- 3C-SiC, substitutional Au on the Si site, 3C polytype, charge -2, spin 1/2, about Cs symmetry, nucleus: Si with 4 C at 1.82 to 1.90 Å, 1.82 Å from the atom with the most spin: PBEsol on HSE06 geometries (remark: the isotropic part lacks core polarization) ²⁹Si Fermi contact term 6.54 MHz, anisotropic part b of the silicon-29 hyperfine interaction (where A∥ = a + 2b) 0.00 MHz
- Si, interstitial Rh, charge +1, spin 1, about Td symmetry, nucleus: Si with 4 Si at 2.35 Å, 5.93 Å from the atom with the most spin, mean of 12 alike: DD-PBE0 on HSE06 geometries (remark: the isotropic part lacks core polarization) ²⁹Si Fermi contact term -0.95 MHz, anisotropic part b of the silicon-29 hyperfine interaction (where A∥ = a + 2b) -0.43 MHz